First-principles data

crystal	system	method	remark	fraction of the a-axis ionic permittivity due to the soft mode	fractional soft-mode contribution to ε_ion along b
RP-phase Ba₃Sn₂O₇	SG I4/mmm, stress = 0, ideal RP axes a ≤ b	PBEsol	the same calculation in r2SCAN+rVV10 missed its lab check	0.47	0.47
Ruddlesden-Popper Ba4Sn3O10	stress-free, space group I4/mmm, the ideal Ruddlesden-Popper cell's axes a ≤ b	PBEsol	the same calculation in r2SCAN+rVV10 missed its lab check	0.45	0.45